Relaxed structures from a DFT study of AlSb (F-43m); in shear on (111) along [-1-12]

They can include metastable forms, forms that only their symmetry keeps from distorting, and reference structures, such as a clean host or a free molecule. Many lattices were held, and may come from another functional.

The crystal (AlSb), relaxed in r2SCAN with its shear strain held at 1.4% and its other strains free:
{"group": "Cm", "cell": {"a": 7.573, "b": 4.362, "c": 4.34, "beta": 124.76}, "sites": [["Al", "2a", 0.4996, 0.5, 0], ["Sb", "2a", 0.2504, 0, 0.75]]}

The crystal (AlSb), relaxed in r2SCAN with its shear strain held at 3.5% and its other strains free:
{"group": "Cm", "cell": {"a": 7.592, "b": 4.349, "c": 4.302, "beta": 124.0}, "sites": [["Al", "2a", 0.4992, 0.5, 0.0002], ["Sb", "2a", 0.2508, 0, 0.7498]]}

The crystal (AlSb), relaxed in r2SCAN with its shear strain held at 7% and its other strains free:
{"group": "Cm", "cell": {"a": 7.609, "b": 4.332, "c": 4.239, "beta": 122.65}, "sites": [["Al", "2a", 0.4985, 0.5, 0.0009], ["Sb", "2a", 0.2515, 0, 0.7491]]}

The crystal (AlSb), relaxed in r2SCAN with its shear strain held at 10.5% and its other strains free:
{"group": "Cm", "cell": {"a": 7.614, "b": 4.317, "c": 4.179, "beta": 121.18}, "sites": [["Al", "2a", 0.4978, 0.5, 0.002], ["Sb", "2a", 0.2522, 0, 0.748]]}

The crystal (AlSb), relaxed in r2SCAN with its shear strain held at 14% and its other strains free:
{"group": "Cm", "cell": {"a": 7.61, "b": 4.302, "c": 4.124, "beta": 119.61}, "sites": [["Al", "2a", 0.497, 0.5, 0.0036], ["Sb", "2a", 0.253, 0, 0.7464]]}

The crystal (AlSb), relaxed in r2SCAN with its shear strain held at 17.5% and its other strains free:
{"group": "Cm", "cell": {"a": 7.587, "b": 4.291, "c": 4.073, "beta": 117.89}, "sites": [["Al", "2a", 0.4962, 0.5, 0.0058], ["Sb", "2a", 0.2538, 0, 0.7442]]}

The crystal (AlSb), relaxed in r2SCAN with its shear strain held at 21% and its other strains free:
{"group": "Cm", "cell": {"a": 7.557, "b": 4.281, "c": 4.028, "beta": 116.07}, "sites": [["Al", "2a", 0.4952, 0.5, 0.0085], ["Sb", "2a", 0.2548, 0, 0.7415]]}

The crystal (AlSb), relaxed in r2SCAN with its shear strain held at 24.5% and its other strains free:
{"group": "Cm", "cell": {"a": 7.514, "b": 4.278, "c": 3.986, "beta": 114.16}, "sites": [["Al", "2a", 0.4935, 0.5, 0.0109], ["Sb", "2a", 0.2565, 0, 0.7391]]}

The crystal (AlSb), relaxed in r2SCAN with its shear strain held at 31.5% and its other strains free:
{"group": "Cm", "cell": {"a": 7.425, "b": 4.276, "c": 3.901, "beta": 110.28}, "sites": [["Al", "2a", 0.4888, 0.5, 0.0157], ["Sb", "2a", 0.2612, 0, 0.7343]]}

The crystal (AlSb), relaxed in r2SCAN with its shear strain held at 28% and its other strains free:
{"group": "Cm", "cell": {"a": 7.468, "b": 4.275, "c": 3.947, "beta": 112.19}, "sites": [["Al", "2a", 0.4916, 0.5, 0.0136], ["Sb", "2a", 0.2584, 0, 0.7364]]}

The crystal (AlSb), relaxed in PBEsol with its shear strain held at 1.4% and its other strains free:
{"group": "Cm", "cell": {"a": 7.554, "b": 4.347, "c": 4.328, "beta": 124.77}, "sites": [["Al", "2a", 0.4997, 0.5, 0], ["Sb", "2a", 0.2503, 0, 0.75]]}

The crystal (AlSb), relaxed in PBEsol with its shear strain held at 3.5% and its other strains free:
{"group": "Cm", "cell": {"a": 7.57, "b": 4.336, "c": 4.29, "beta": 124.0}, "sites": [["Al", "2a", 0.4992, 0.5, 0.0002], ["Sb", "2a", 0.2508, 0, 0.7498]]}

The crystal (AlSb), relaxed in PBEsol with its shear strain held at 7% and its other strains free:
{"group": "Cm", "cell": {"a": 7.588, "b": 4.318, "c": 4.227, "beta": 122.65}, "sites": [["Al", "2a", 0.4984, 0.5, 0.0009], ["Sb", "2a", 0.2516, 0, 0.7491]]}

The crystal (AlSb), relaxed in PBEsol with its shear strain held at 10.5% and its other strains free:
{"group": "Cm", "cell": {"a": 7.594, "b": 4.303, "c": 4.167, "beta": 121.19}, "sites": [["Al", "2a", 0.4977, 0.5, 0.0022], ["Sb", "2a", 0.2523, 0, 0.7478]]}

The crystal (AlSb), relaxed in PBEsol with its shear strain held at 14% and its other strains free:
{"group": "Cm", "cell": {"a": 7.584, "b": 4.289, "c": 4.111, "beta": 119.59}, "sites": [["Al", "2a", 0.4969, 0.5, 0.004], ["Sb", "2a", 0.2531, 0, 0.746]]}

The crystal (AlSb), relaxed in PBEsol with its shear strain held at 17.5% and its other strains free:
{"group": "Cm", "cell": {"a": 7.561, "b": 4.277, "c": 4.06, "beta": 117.87}, "sites": [["Al", "2a", 0.4959, 0.5, 0.0064], ["Sb", "2a", 0.2541, 0, 0.7436]]}

The crystal (AlSb), relaxed in PBEsol with its shear strain held at 21% and its other strains free:
{"group": "Cm", "cell": {"a": 7.521, "b": 4.273, "c": 4.012, "beta": 116.03}, "sites": [["Al", "2a", 0.4944, 0.5, 0.0092], ["Sb", "2a", 0.2556, 0, 0.7408]]}

The crystal (AlSb), relaxed in PBEsol with its shear strain held at 24.5% and its other strains free:
{"group": "Cm", "cell": {"a": 7.47, "b": 4.268, "c": 3.964, "beta": 114.1}, "sites": [["Al", "2a", 0.4927, 0.5, 0.0124], ["Sb", "2a", 0.2573, 0, 0.7376]]}

The crystal (AlSb), relaxed in PBEsol with its shear strain held at 28% and its other strains free:
{"group": "Cm", "cell": {"a": 7.417, "b": 4.269, "c": 3.911, "beta": 112.18}, "sites": [["Al", "2a", 0.4901, 0.5, 0.0155], ["Sb", "2a", 0.2599, 0, 0.7345]]}

The crystal (AlSb), relaxed in PBEsol with its shear strain held at 31.5% and its other strains free:
{"group": "Cm", "cell": {"a": 7.359, "b": 4.277, "c": 3.84, "beta": 110.31}, "sites": [["Al", "2a", 0.0135, 0, 0.9808], ["Sb", "2a", 0.2365, 0.5, 0.2692]]}

The crystal (AlSb), relaxed in PBEsol with its shear strain held at 25.83% and its other strains free:
{"group": "Cm", "cell": {"a": 7.449, "b": 4.267, "c": 3.945, "beta": 113.37}, "sites": [["Al", "2a", 0.4918, 0.5, 0.0138], ["Sb", "2a", 0.2582, 0, 0.7362]]}

The crystal (AlSb), relaxed in RPBE with its shear strain held at 1.4% and its other strains free:
{"group": "Cm", "cell": {"a": 7.698, "b": 4.431, "c": 4.411, "beta": 124.76}, "sites": [["Al", "2a", 0.4997, 0.5, 0.0001], ["Sb", "2a", 0.2503, 0, 0.7499]]}

The crystal (AlSb), relaxed in RPBE with its shear strain held at 3.5% and its other strains free:
{"group": "Cm", "cell": {"a": 7.713, "b": 4.42, "c": 4.371, "beta": 124.0}, "sites": [["Al", "2a", 0.4993, 0.5, 0.0002], ["Sb", "2a", 0.2507, 0, 0.7498]]}

The crystal (AlSb), relaxed in RPBE with its shear strain held at 7% and its other strains free:
{"group": "Cm", "cell": {"a": 7.731, "b": 4.404, "c": 4.307, "beta": 122.65}, "sites": [["Al", "2a", 0.4985, 0.5, 0.0007], ["Sb", "2a", 0.2515, 0, 0.7493]]}

The crystal (AlSb), relaxed in RPBE with its shear strain held at 10.5% and its other strains free:
{"group": "Cm", "cell": {"a": 7.735, "b": 4.389, "c": 4.247, "beta": 121.17}, "sites": [["Al", "2a", 0.4978, 0.5, 0.0019], ["Sb", "2a", 0.2522, 0, 0.7481]]}

The crystal (AlSb), relaxed in RPBE with its shear strain held at 14% and its other strains free:
{"group": "Cm", "cell": {"a": 7.729, "b": 4.376, "c": 4.189, "beta": 119.6}, "sites": [["Al", "2a", 0.4971, 0.5, 0.0034], ["Sb", "2a", 0.2529, 0, 0.7466]]}

The crystal (AlSb), relaxed in RPBE with its shear strain held at 17.5% and its other strains free:
{"group": "Cm", "cell": {"a": 7.707, "b": 4.365, "c": 4.138, "beta": 117.88}, "sites": [["Al", "2a", 0.4962, 0.5, 0.0055], ["Sb", "2a", 0.2538, 0, 0.7445]]}

The crystal (AlSb), relaxed in RPBE with its shear strain held at 21% and its other strains free:
{"group": "Cm", "cell": {"a": 7.671, "b": 4.359, "c": 4.092, "beta": 116.04}, "sites": [["Al", "2a", 0.495, 0.5, 0.008], ["Sb", "2a", 0.255, 0, 0.742]]}

The crystal (AlSb), relaxed in RPBE with its shear strain held at 24.5% and its other strains free:
{"group": "Cm", "cell": {"a": 7.629, "b": 4.358, "c": 4.047, "beta": 114.15}, "sites": [["Al", "2a", 0.4932, 0.5, 0.0103], ["Sb", "2a", 0.2568, 0, 0.7397]]}

The crystal (AlSb), relaxed in RPBE with its shear strain held at 31.5% and its other strains free:
{"group": "Cm", "cell": {"a": 7.541, "b": 4.36, "c": 3.95, "beta": 110.33}, "sites": [["Al", "2a", 0.012, 0, 0.9854], ["Sb", "2a", 0.238, 0.5, 0.2646]]}

The crystal (AlSb), relaxed in RPBE with its shear strain held at 29.75% and its other strains free:
{"group": "Cm", "cell": {"a": 7.562, "b": 4.358, "c": 3.981, "beta": 111.25}, "sites": [["Al", "2a", 0.4897, 0.5, 0.0137], ["Sb", "2a", 0.2603, 0, 0.7363]]}

The crystal (AlSb), relaxed in RPBE with its shear strain held at 28% and its other strains free:
{"group": "Cm", "cell": {"a": 7.582, "b": 4.357, "c": 4.004, "beta": 112.2}, "sites": [["Al", "2a", 0.491, 0.5, 0.0127], ["Sb", "2a", 0.259, 0, 0.7373]]}

The crystal (AlSb), relaxed in RPBE with its shear strain held at 26.25% and its other strains free:
{"group": "Cm", "cell": {"a": 7.605, "b": 4.357, "c": 4.026, "beta": 113.17}, "sites": [["Al", "2a", 0.4922, 0.5, 0.0116], ["Sb", "2a", 0.2578, 0, 0.7384]]}
